Calculated properties

Calculations on mobile electrons in tetragonal LaYCu₂O₂S₂ in P4mm with HSE06 + spin-orbit coupling yield a Seebeck coefficient α for a doping density of 1e+19/cm³ at 300 K of -192 μV K⁻¹ and a Seebeck coefficient α for a doping density of 1e+20/cm³ at 300 K of -62 μV K⁻¹. Calculations on Rb3AuClF in P21/m with r2SCAN+rVV10 yield an EFG Vzz (Au) of -2.79 ×10²¹ V/m², an EFG asymmetry parameter η at the Au site of 0.69, a magnitude of CQ(Au) of 36.9 MHz and a highest Au NQR frequency of 19.8 MHz. Calculations on monoclinic Fe₂ICl₆ in C2/c with r2SCAN+U+rVV10 yield an EFG Vzz (Fe) of 9.25 ×10²¹ V/m². Calculations on LiSrMnBr6 in P312 with hybrid DFT (HSE06) yield a magnitude of the largest Mn magnetic moment within atomic spheres of 4.21 Bohr magnetons. With DFT (r2SCAN), we obtain for tetragonal SrRhPdSb₂ in P4/nmm a G of 27.2 GPa, an E of 74.2 GPa and a universal elastic anisotropy index of 0.06. Calculations on monoclinic Sr₂Bi₂O₂S₃ in C2/m with r2SCAN shifted to the HSE06 gap + spin-orbit coupling yield a photon energy at which the direct absorption coefficient reaches 10 μm⁻¹ of 2.66 eV and an α at 589 nm (direct transitions only) of 6.4 per μm. Calculations on tetragonal ErPa₄O₁₀ in I4/m with DFT (r2SCAN) yield a formation energy with SOC of -3.946 eV atom⁻¹ and a total DOS at the Fermi energy calculated with SOC of 0.62 per eV per atom. Calculations on Zr2Ir3Si in R-3m with DFT (r2SCAN) yield a magnitude of CQ(Ir) of 289 MHz and a highest Ir NQR frequency of 150 MHz. Calculations on Ca_Mg in monoclinic calcium magnesium metasilicate in C2/c (at the defect's most favorable μ limit) with r2SCAN with HSE06 band edges yield a formation energy with the Fermi level at midgap of 0.03 eV. With r2SCAN+rVV10 with HSE06 band edges, we obtain for the cubic LaAlO₃(110)/rhombohedral GeSb₂Te₄(0001) heterojunction (remark: this method missed its lab check) a conduction band lineup (LaAlO₃ measured from GeSb₂Te₄) of 1.86 eV. With DFT (r2SCAN), we obtain for tetragonal Y₂Ag₂Au in I4/mmm an EFG Vzz (Au) of -7.12 ×10²¹ V/m² and an EFG asymmetry parameter η at the Au site of 0.00. Calculations on tetragonal FeCo₂AlC in P4/mmm with r2SCAN + spin-orbit coupling yield an orbital moment μL of Co for spins parallel to the c axis of 0.017 Bohr magnetons and a Fe orbital magnetic moment (spin quantization axis along [1 −1 0]) of 0.026 Bohr magnetons. Calculations on tetragonal MgHf₂CoIr₂Al₂ in P-4m2 with DFT (r2SCAN) yield an EFG asymmetry parameter η at the Al site of 0.11. With GW (G0W0 from HSE06), we obtain for monoclinic Cu₂HgSiTe₃S in Cm a calculated minimum direct energy gap of 1.11 eV, a calculated Eg (with SOC) of 0.97 eV and a calculated direct gap Eg,dir with spin-orbit coupling included of 1.05 eV. Calculations on tetragonal Ti₃Co₂Al in P4/mmm with r2SCAN + spin-orbit coupling yield a magnetocrystalline anisotropy constant of -0.024 MJ/m³ and an anisotropy energy E_ani of -0.0063 meV per magnetic atom. With DFT (r2SCAN), we obtain for Mg3Pd2Hg3 in P-62m an EFG Vzz (Hg) of 25.7 ×10²¹ V/m², an EFG asymmetry parameter η at the Hg site of 0.33, a magnitude of CQ(Hg) of 240 MHz and a highest Hg NQR frequency of 122 MHz. Calculations on Sr4MnPdO8 in Cmmm with DFT (r2SCAN) yield a Curie temperature of 36 K, a mean-field estimate of the ordering temperature of 44 K, a paramagnetic Curie temperature θp of 44 K and a magnon bandwidth W of 9.2 meV. With r2SCAN+rVV10, we obtain for orthorhombic BaAuPuTe₃ in Cmcm an EFG Vzz (Au) of -6.20 ×10²¹ V/m² and an EFG asymmetry parameter η at the Au site of 0.78. With DFT (r2SCAN), we obtain for rhombohedral La₂AuAl₆Si₄ in R-3m an EFG Vzz (La) of 0.37 ×10²¹ V/m², a magnitude of CQ(La) of 1.83 MHz, a highest La NQR frequency of 0.392 MHz, an EFG Vzz (Au) of 6.62 ×10²¹ V/m² and an EFG asymmetry parameter η at the Au site of 0.00. With DFT (r2SCAN), we obtain for PbBi2CdO6 in R3 an O c-axis RMS displacement at 298 K of 0.106 Å and a root-mean-square displacement of oxygen perpendicular to the c axis at 298 K of 0.106 Å. Calculations on tetragonal NiRhIr₆ in P4/mmm with r2SCAN + spin-orbit coupling yield a magnetocrystalline anisotropy constant of -1.05 MJ/m³ and an anisotropy energy E_ani of -0.72 meV per magnetic atom. With DFT (r2SCAN), we obtain for rhombohedral SrMgAgAu in R3m an EFG Vzz (Au) of 20.4 ×10²¹ V/m² and an EFG asymmetry parameter η at the Au site of 0.00. With r2SCAN+rVV10, we obtain for monoclinic ordered Sn₀.₅Ge₀.₅Te in Pm a √⟨u_a²⟩ of Te at 298 K of 0.118 Å, a root-mean-square displacement of tellurium atoms along b at 298 K of 0.112 Å and a Te c-axis RMS displacement at 298 K of 0.115 Å. Calculations on monoclinic Sr₆PtP₂N in P2₁/c with r2SCAN+rVV10 yield an E_form of -0.97 eV atom⁻¹.